Calculations on C4H7BrINTe2 (Cc) with PBEsol yield a mean electron effective mass of 1.91 electron masses.
Calculations on C5FeO5 (C2/c) (at 2 GPa) with LDA yield a mean electron effective mass of 4.22 electron masses.
With vdW-DF-cx, we obtain for Mg2CdZnO4 (P3m1) (+2.4% biaxial strain in the (0001) plane) (remark: doubtful: the differences between the cells may be largely numerical noise or rounding) a mean electron effective mass of 0.23 electron masses.
With GLLB-SC, we obtain for C4H5N3Te (P-1) (remark: doubtful) a mean electron effective mass of 2.16 electron masses.
With GLLB-SC, we obtain for AlIn5P6 (Pm) (+2.25% biaxial strain in (010), no Poisson relaxation) a mean electron effective mass of 0.09 electron masses.
Calculations on Cs6TeSO8F2 (F-43m) (+3% biaxial strain in (111), no Poisson relaxation) with PBEsol yield a mean electron effective mass of 0.90 electron masses.
Calculations on SiH2Br2 (C2/c) (at 2 GPa) with r²SCAN+D3(BJ) (remark: doubtful) yield a mean electron effective mass of 0.54 electron masses.
With r²SCAN+D3(BJ), we obtain for C11H20N2O3 (P1) (remark: doubtful) a mean electron effective mass of 4.28 electron masses.
Calculations on cubic CaSiO3 perovskite (Pm-3m) (biaxial ε∥ = -2.25%, (001) plane) with TPSS yield a mean electron effective mass of 0.41 electron masses.
Calculations on AgIrS2 (P-3m1) with r2SCAN yield a mean electron effective mass of 0.28 electron masses.
Calculations on C13H9BrN2O2Se (P21/c) with LDA yield a mean electron effective mass of 5.16 electron masses.
With rev-vdW-DF2, we obtain for PSe2 (C2) (remark: doubtful: it relaxed to a cell whose proportions differ from the given one's by over 8%) a mean electron effective mass of 0.70 electron masses.